Calculated properties

Compound  System  Functional  Remark  Result
monoclinic hafnia  hydrogen–hydrogen complex (H<sub>i</sub>–H<sub>i</sub>), charge +1, spin 1/2, about C1 symmetry  HSE06  this charge is never the stable one  sum of H atomic spin populations 0.01 electrons; sum of Hf atomic spin populations 0.64 electrons; sum of O atomic spin populations 0.35 electrons
the gas-phase ion-pair formation e⁻ + AlH3(OH2) → AlH3⁻ + H2O⁺ + e⁻  -  PBE0-D3(BJ)//ωB97X-D3(BJ)  not checked against measurements  minimum energy thermochemically required for the reaction at 0 K 12.67 eV
bare rutile SnO2(110)  surface O atom (bonded to 3 Sn, and to Mo of the adsorbate; 1.5 Å below the adsorbate-free surface's top heavy atom) beside the adsorbed product of the step MoO2Cl2 → MoO2Cl* + Cl*, coverage 0.78 per nm²  HSE06 ΔSCF on r2SCAN+rVV10 geometries  its lab check passed, but had no case like this; the product may have lower forms  O 1s binding energy (referenced to the vacuum level of the adsorbate-free surface, calibrated to one measured line) 537.27 eV; XPS chemical shift of O 1s from the substrate component 0.26 eV
the reaction CH3CHCH* + O* → CH3CHC* + OH* on Co(0001)  -  rev-vdW-DF2  -  C-H bond length in the transition state (breaking bond) 1.41 Å; hydrogen-oxygen distance in the activated complex (bond being formed) 1.31 Å; abs(ν<sub>imag</sub>) at the TS, rigid slab 1492 cm^-1; q<sub>Bader</sub>(ads) at the TS -1.18 e; ΔE<sub>ZPE</sub>‡ for the forward reaction -0.12 eV